formula & space group & case & functional & result \\
\hline
Cd$_{4}$BeSe$_{5}$ & I-4 & valence-band holes & HSE06+SOC & thermopower at 900 K for a doping level of 1e+18 cm⁻³ 675 μV K⁻¹; thermopower at 900 K for a doping level of 1e+19 cm⁻³ 477 μV K⁻¹; thermopower at 900 K for a doping level of 1e+20 cm⁻³ 284 μV K⁻¹; thermopower at 900 K for a doping level of 1e+21 cm⁻³ 121 μV K⁻¹ \\
Ag6SiO4(SO4) & I41/amd & electrons & HSE06+SOC & thermopower at 600 K for a doping level of 1e+18 cm⁻³ -525 μV K⁻¹; thermopower at 600 K for a doping level of 1e+19 cm⁻³ -328 μV K⁻¹; thermopower at 600 K for a doping level of 1e+20 cm⁻³ -146 μV K⁻¹; thermopower at 600 K for a doping level of 1e+21 cm⁻³ -42 μV K⁻¹ \\